Calculated properties

Ge5Si7 in Cm; DFT (PBEsol) (remark: doubtful); electron effective mass 0.31 m_e